When thermal ALD of Rh on Rh(111) from Rh(CH2CHCH2)(CO)2, then CH3CH2I, then H2 (doses: 10 Pa for 2 s then 100 Pa for 10 s then 100 Pa for 10 s, with 5 s purges) is calculated with a mean-field microkinetic model on rev-vdW-DF2 (worse than guessing on published processes) (remark: this model missed its lab check; the model has no sink for the precursor's carbon, so any that stays limits growth; self-limited growth), the net Rh growth per cycle (100 °C) is 0.35 atoms/nm² and the net Rh growth per cycle (200 °C) is 3.9 atoms/nm².